Formula & Symmetry & Case & Functional & Remark & Substitution energy [eV] \\
\hline
Pd₅AgP & P4/mmm & indium incorporated on the silver sublattice, 1 of 4 replaced & PET-OMat-S (machine-learned potential) & - & -1.77 \\
Hf4ZnN2S & P-6m2 & C substituting for N, 1 in 8 & HSE06 hybrid DFT & doubtful: it includes the strain energy of another functional's geometry & 0.72 \\
MgCu₂Zn₄ & I4/mmm & gallium incorporated on the magnesium sublattice, 1 of 4 replaced & r2SCAN+rVV10 & - & 0.80 \\
Ba₂Ru₇O₁₈ & P1̄ & aluminum incorporated on the oxygen sublattice (site 3 of 9), 1 of 18 replaced & r2SCAN+rVV10 & doubtful: it includes the strain energy of another functional's geometry & -0.02 \\
Co₂AlSi₂ & P3̄m1 & palladium incorporated on the aluminum sublattice, 1 of 6 replaced & r2SCAN+rVV10 & doubtful & 1.92 \\
HfTiS2Se2 & P2/m & Sb substituting for Ti, 1 in 4 & r2SCAN+D3(BJ) & - & 3.89 \\
Rh₃NiZn₄ & P4/mmm & palladium incorporated on the nickel sublattice, 1 of 4 replaced & r2SCAN+rVV10 & - & -0.64 \\
ordered In₀.₄Ga₀.₆Sb & F222 & sulfur incorporated on the antimony sublattice (next to 4 Ga and 2 Sb), 1 of 15 replaced & r2SCAN meta-GGA & - & -0.48 \\
La2Pt3Ga4Al & P-4m2 & Hf substituting for La, 1 in 8 & r2SCAN meta-GGA & doubtful & 1.93 \\
Sn₃Ge₈Si & P3m1 & arsenic incorporated on the germanium sublattice (site 4 of 8), 1 of 24 replaced & r2SCAN meta-GGA & doubtful & 0.05 \\
Mg₂Ir₅AlB₂ & P4/mbm & platinum incorporated on the iridium sublattice (4-fold site), 1 of 20 replaced & HSE06 hybrid DFT & doubtful: it includes the strain energy of another functional's geometry & -0.06 \\
ScFeAl5 & P4/mmm & Mo substituting for Fe, 1 in 4 & r2SCAN meta-GGA & - & 1.23 \\
Pd2Si & P31m & As substituting for Si (site 2 of 2), 1 in 9 & optB86b-vdW & doubtful: it includes the strain energy of another functional's geometry & 0.74 \\
ordered Hf₀.₅Zr₁.₅S₃ & C2/m & carbon incorporated on the sulfur sublattice (site 2 of 2), 1 of 18 replaced & HSE06 hybrid DFT & doubtful: the cells may differ in a second way, such as a distortion that only some of them made, so their differences needn't come from the stated change & 2.46 \\
Au₁₅AgIn₄ & P4/mmm & zinc incorporated on the indium sublattice (site 2 of 2), 1 of 8 replaced & r2SCAN meta-GGA & - & 0.07 \\
Y₄AsSe₃ & Cmmm & iodine incorporated on the selenium sublattice (site 1 of 2), 1 of 12 replaced & GGA-PBEsol & - & 2.08 \\
Sc8As3SeS4 & R-3m & Te substituting for S (site 1 of 2), 1 in 8 & r2SCAN+SOC & - & 2.38 \\
YIrAl₄Si₂ & P4/mmm & germanium incorporated on the aluminum sublattice, 1 of 16 replaced & r2SCAN meta-GGA & - & 1.08 \\
bismuth dioxide (BiO₂) & Pnna & germanium incorporated on the bismuth sublattice (site 1 of 2), 1 of 16 replaced & HSE06 hybrid DFT & doubtful: it includes the strain energy of another functional's geometry & 0.82 \\
Zn₃Ta₂O₈ & C2/c & bismuth incorporated on the zinc sublattice (site 1 of 2), 1 of 6 replaced & HSE06 hybrid DFT & doubtful & 3.70 \\
Ba₃Ru₂NiO₉ & P3̄m1 & cobalt incorporated on the ruthenium sublattice, 1 of 4 replaced & r2SCAN+rVV10 & not the ground state & 1.89 \\
Pd₂Sn & Pnma & titanium incorporated on the tin sublattice, 1 of 8 replaced & GGA-PBEsol & - & -0.11 \\
fluorite-type PtSn2 & Fm-3m & Y substituting for Pt, 1 in 8 & HSE06 hybrid DFT & - & 2.48 \\
1T-titanium disulfide & - & arsenic incorporated on the titanium sublattice, 1 of 9 replaced & r2SCAN+rVV10 & - & 4.84 \\
β-beryllium oxide & - & arsenic incorporated on the beryllium sublattice, 1 of 16 replaced & PET-OMat-S (machine-learned potential) & - & 8.83 \\
Sn₃Ge₄SeTe₆ & R3m & arsenic incorporated on the selenium sublattice, 1 of 4 replaced & GGA-PBEsol & - & 0.75 \\
NbPtS₄ & P3̄m1 & chlorine incorporated on the sulfur sublattice (next to 3 Nb), 1 of 16 replaced & DFT-LDA & doubtful: it includes the strain energy of another functional's geometry & -0.69 \\
Ta₃Al₂C & P4₁32 & nitrogen incorporated on the carbon sublattice, 1 of 4 replaced & SCAN+rVV10 & doubtful & -1.36 \\
RuIrO₄ & Cmmm & chlorine incorporated on the oxygen sublattice (next to 2 Ir and 1 Ru), 1 of 16 replaced & SevenNet-l3i5 (machine-learned potential) & - & 1.73 \\
Nb₆FeSn₂ & P31m & germanium incorporated on the tin sublattice, 1 of 6 replaced & r2SCAN meta-GGA & - & -1.03 \\
VSiSb & P4/nmm & niobium incorporated on the vanadium sublattice, 1 of 8 replaced & PET-MAD-S 1.6 (machine-learned potential) & - & -0.43 \\
Y3Ir2AgIn3 & P31m & Pd substituting for Ir, 1 in 6 & r2SCAN+rVV10 & doubtful: it includes the strain energy of another functional's geometry & -0.46 \\